With r²SCAN, we obtain for Au$_2$ZnSiS$_4$ [Pc] a hole effective mass m$_h$* harmonically averaged over directions of 0.841 m_e. With vdW-DF-cx, we obtain for C$_5$H$_4$Br$_2$OS$_2$ [C2/c] a hole effective mass m$_h$* harmonically averaged over directions of 1.187 m_e. Calculations on Na$_2$TlCl$_5$ [I4mm] with PBEsol (remark: doubtful) yield a hole effective mass m$_h$* harmonically averaged over directions of 6.285 m_e. As measured, unstrained As2Te3 (C2/m) has a hole mass of 0.5 m_e. Calculations on α-As$_2$Te$_3$ [C2/m] (under uniaxial strain of +2% in the [001] direction) with rev-vdW-DF2 (remark: doubtful: the gap is so narrow that the bands may be inverted) yield a hole effective mass m$_h$* harmonically averaged over directions of 0.140 m_e. Calculations on CsIn$_4$I$_5$ [R$\bar{3}$m] with PBEsol yield a hole effective mass m$_h$* harmonically averaged over directions of 0.474 m_e, a modulus of rigidity (Hill average) of 6.39 GPa, a VRH Young's modulus of 16.95 GPa, a C$_{11}$ of 24.60 GPa and a C$_{12}$ of 9.00 GPa. As measured, unstrained TiO2 (anatase, I41/amd) has a hole mass of 0.8 m_e. With GFN1-xTB (tight binding), we obtain for brookite TiO$_2$ [Pbca] (under uniaxial strain of -0.75% in the [100] direction) a hole effective mass m$_h$* harmonically averaged over directions of 2.991 m_e, an E$_{strain}$ of 0.241 meV atom⁻¹ and an axial stress under uniaxial loading (tensile positive) of -1.091 GPa. With r²SCAN+D3(BJ), we obtain for CBr$_3$F$_3$Ge [C2/m] (at the lattice parameters of CCl$_3$F$_3$Ge) a hole effective mass m$_h$* harmonically averaged over directions of 1.770 m_e. With LDA, we obtain for K$_2$SrPbSn$_2$O$_7$ [P3] a hole effective mass m$_h$* harmonically averaged over directions of 4.394 m_e. With HSE06, we obtain for KAgCrO4 [I-4] (remark: doubtful) a hole effective mass m$_h$* harmonically averaged over directions of 5.395 m_e. Calculations on AgScSiSe4 [I-4] with PBEsol yield a hole effective mass m$_h$* harmonically averaged over directions of 1.944 m_e, a modulus of rigidity (Hill average) of 9.34 GPa, a VRH Young's modulus of 25.60 GPa, a C$_{11}$ of 46.06 GPa and a C$_{12}$ of 37.46 GPa. With rVV10, we obtain for C18H24N2O4 [P-1] a hole effective mass m$_h$* harmonically averaged over directions of 1.480 m_e. Calculations on RbNaPb$_2$P$_2$ [P3m1] with r²SCAN yield a hole effective mass m$_h$* harmonically averaged over directions of 0.471 m_e. With r²SCAN, we obtain for Al$_6$N$_5$As [R3] (-1% biaxial strain parallel to (0001)) a hole effective mass m$_h$* harmonically averaged over directions of 0.875 m_e, an E$_{strain}$ of 3.162 meV atom⁻¹ and an avg. in-plane stress (+ = tension) of -4.112 GPa. With r²SCAN, we obtain for In$_2$Al$_2$P$_3$Sb [Cm] a hole effective mass m$_h$* harmonically averaged over directions of 0.238 m_e, a modulus of rigidity (Hill average) of 37.23 GPa, a VRH Young's modulus of 94.72 GPa, a Poisson's ratio ν$_H$ in the Hill approximation of 0.272 and an empirically estimated Vickers hardness of 5.622 GPa. With mBJ, we obtain for Cu2InAlO4 [P2/m] (at 4.5 GPa) (remark: doubtful) a hole effective mass m$_h$* harmonically averaged over directions of 1.323 m_e. Calculations on Li2MgCl4 [Cmmm] with TM yield a hole effective mass m$_h$* harmonically averaged over directions of 1.319 m_e.